DFT results

Crystal	System	Method	Remark	Result
Nb cluster with 3 atoms on H-covered Si(111), at one H per top Si atom	best structure found, including reacted configurations	r2SCAN+rVV10	this method missed its lab check; it reacts with the surface, and a lower structure may well be missing	binding energy per atom against isolated adatoms (positive if bound) 1.76 eV; energy per atom relative to the bulk metal 1.60 eV; binding energy per atom against free atoms (positive if bound) 5.16 eV
tin cluster (n = 5) on a bare TiN(100) substrate	most favorable adsorption geometry found, cluster unreacted with the surface	PBEsol	the same calculation in r2SCAN+rVV10 missed its lab check; a larger cell may hold a lower, longer shape	binding energy per atom against isolated adatoms (positive if bound) 0.32 eV; energy to detach one atom as an isolated adatom 0.24 eV; energy to split into adsorbed clusters of 3 and 2 atoms 0.23 eV
a 5-atom Cu cluster on α-cristobalite SiO2(101) with 4.9 F per nm²	lowest form found, unreacted with the surface	r2SCAN+rVV10	this method missed its lab check	binding energy per atom against isolated adatoms (positive if bound) 1.79 eV; energy to detach one atom as an isolated adatom 2.21 eV; energy per atom relative to the bulk metal 2.12 eV; binding energy per atom against free atoms (positive if bound) 2.02 eV; energy to split into adsorbed clusters of 3 and 2 atoms 2.41 eV
6-atom Au cluster on the bare α-Al₂O₃(0001) surface	most favorable adsorption geometry found, cluster unreacted with the surface	rev-vdW-DF2	the same calculation in r2SCAN+rVV10 missed its lab check; the flat form isn't level	binding energy per atom against isolated adatoms (positive if bound) 1.43 eV; energy to detach one atom as an isolated adatom 2.24 eV; energy per atom relative to the bulk metal 0.92 eV; binding energy per atom against free atoms (positive if bound) 2.45 eV; energy to split into adsorbed clusters of 4 and 2 atoms 1.40 eV; energy to split into adsorbed clusters of 3 and 3 atoms 1.97 eV